First-principles data

1. IrP<sub>4</sub>Pt (Pbca, No. 61): r²SCAN V/N 15.4 Å3/atom
2. Ti6Si2P (P-62m): r²SCAN V/N 15.3 Å3/atom